Calculated properties

| formula | space group | method | volume per atom [Å^3/atom] |
|---|---|---|---|
| cubic Nd₃SrTe₄ | No. 221 | DFT-r2SCAN | 33.1 |